{"formula": "P42/nmc HfO2 containing 6.25 cation% Y, 6.25 cation% Gd and compensating vacancies on 3.12% of O sites", "case": "no applied stress, one SQS realization with cell contents Hf28Y2Gd2O62", "xc": "HSE06 on r2SCAN+rVV10 geometries", "remark": "not checked against measurements; the tetragonal cell is distorted, and is tetragonal only on average; 4f levels left out", "HOMO energy relative to the polar Pca2_1 phase, anion-aligned [eV]": 0.00, "conduction band edge relative to that of the polar Pca21 phase, with levels aligned at the anions [eV]": 0.71}
{"formula": "antipolar orthorhombic (Pbca) ZrO2 with Ge on 6.25% of the cation sites and Ce on 6.25% of the cation sites", "case": "stress-free, one quasi-random Zr28Ge2Ce2O64 cell", "xc": "HSE06 on r2SCAN+rVV10 geometries", "remark": "not checked against measurements", "HOMO energy relative to the polar Pca2_1 phase, anion-aligned [eV]": 0.15, "conduction band edge relative to that of the polar Pca21 phase, with levels aligned at the anions [eV]": -0.01}
{"formula": "Y-doped monoclinic Hf0.25Zr0.75O2 (P21/c) with Y on 6.25% of cation sites and charge-compensating vacancies on 1.56% of O sites", "case": "no applied stress, one SQS realization with cell contents Zr23Hf7Y2O63", "xc": "HSE06 on r2SCAN+rVV10 geometries", "remark": "not checked against measurements", "HOMO energy relative to the polar Pca2_1 phase, anion-aligned [eV]": 0.05, "conduction band edge relative to that of the polar Pca21 phase, with levels aligned at the anions [eV]": 0.32}
{"formula": "monoclinic (P21/c) ZrO2 with Ca on 3.12% of the cation sites and Nb on 6.25% of the cation sites", "case": "stress-free, one quasi-random Zr29Nb2CaO64 cell", "xc": "HSE06 on r2SCAN+rVV10 geometries", "remark": "not checked against measurements", "HOMO energy relative to the polar Pca2_1 phase, anion-aligned [eV]": -0.03, "conduction band edge relative to that of the polar Pca21 phase, with levels aligned at the anions [eV]": -0.05}
{"formula": "antipolar orthorhombic (Pbca) HfO2 with N on 1.56% of the anion sites and H on 1.56% of the anion sites", "case": "Hf32O62NH supercell, cell shape and volume relaxed to zero stress", "xc": "HSE06 on r2SCAN+rVV10 geometries", "remark": "not checked against measurements", "HOMO energy relative to the polar Pca2_1 phase, anion-aligned [eV]": 0.02, "conduction band edge relative to that of the polar Pca21 phase, with levels aligned at the anions [eV]": -0.10}
{"formula": "m-Hf0.5Zr0.5O2 (space group P21/c) with substitutional Sc at 6.25% of cation sites and H at 3.12% of anion sites", "case": "no applied stress, one SQS realization with cell contents Hf15Zr15Sc2O62H2", "xc": "HSE06 on r2SCAN+rVV10 geometries", "remark": "not checked against measurements", "HOMO energy relative to the polar Pca2_1 phase, anion-aligned [eV]": -0.07, "conduction band edge relative to that of the polar Pca21 phase, with levels aligned at the anions [eV]": -0.21}
{"formula": "Si+Sn co-substituted HfO2 with the tetragonal P42/nmc structure (cation-site fractions: 6.25% Si, 6.25% Sn)", "case": "no applied stress, one SQS realization with cell contents Hf28Si2Sn2O64", "xc": "HSE06 on r2SCAN+rVV10 geometries", "remark": "not checked against measurements; the polar phase is strongly distorted; the tetragonal cell is distorted, and is tetragonal only on average", "HOMO energy relative to the polar Pca2_1 phase, anion-aligned [eV]": -0.10, "conduction band edge relative to that of the polar Pca21 phase, with levels aligned at the anions [eV]": -0.52}
{"formula": "Eu-doped monoclinic Hf0.5Zr0.5O2 (P21/c) with Eu on 18.8% of cation sites and charge-compensating vacancies on 4.69% of O sites", "case": "no applied stress, one SQS realization with cell contents Hf13Zr13Eu6O61", "xc": "HSE06 on r2SCAN+rVV10 geometries", "remark": "not checked against measurements; the polar phase is strongly distorted; a more distorted form of the stress-free polar phase is lower; 4f levels left out", "HOMO energy relative to the polar Pca2_1 phase, anion-aligned [eV]": -0.05, "conduction band edge relative to that of the polar Pca21 phase, with levels aligned at the anions [eV]": -0.08}
{"formula": "(Ge, Sn) co-doped monoclinic ZrO2 (P21/c) with 6.25% Ge and 6.25% Sn on the cation sites", "case": "no applied stress, one SQS realization with cell contents Zr28Ge2Sn2O64", "xc": "HSE06 on r2SCAN+rVV10 geometries", "remark": "not checked against measurements", "HOMO energy relative to the polar Pca2_1 phase, anion-aligned [eV]": 0.02, "conduction band edge relative to that of the polar Pca21 phase, with levels aligned at the anions [eV]": -0.25}
{"formula": "Hf0.25Zr0.75O2:Ti (6.25 cat%) in the monoclinic P21/c phase", "case": "no applied stress, one SQS realization with cell contents Zr23Hf7Ti2O64", "xc": "HSE06 on r2SCAN+rVV10 geometries", "remark": "not checked against measurements", "HOMO energy relative to the polar Pca2_1 phase, anion-aligned [eV]": 0.02, "conduction band edge relative to that of the polar Pca21 phase, with levels aligned at the anions [eV]": -0.02}
{"formula": "monoclinic (P21/c) HfO2 with Eu on 18.8% of the cation sites and compensating vacancies on 4.69% of the O sites", "case": "stress-free, one quasi-random Hf26Eu6O61 cell", "xc": "HSE06 on r2SCAN+rVV10 geometries", "remark": "not checked against measurements; the polar phase is strongly distorted; a more distorted form of the stress-free polar phase is lower; 4f levels left out", "HOMO energy relative to the polar Pca2_1 phase, anion-aligned [eV]": -0.03, "conduction band edge relative to that of the polar Pca21 phase, with levels aligned at the anions [eV]": -0.17}
{"formula": "Cr:HfO2 in the antipolar Pbca phase, 12.5 cation% Cr, with compensating V_O on 3.12% of O sites", "case": "no applied stress, one SQS realization with cell contents Hf28Cr4O62", "xc": "HSE06 on r2SCAN+rVV10 geometries", "remark": "not checked against measurements", "HOMO energy relative to the polar Pca2_1 phase, anion-aligned [eV]": -0.10, "conduction band edge relative to that of the polar Pca21 phase, with levels aligned at the anions [eV]": 0.20}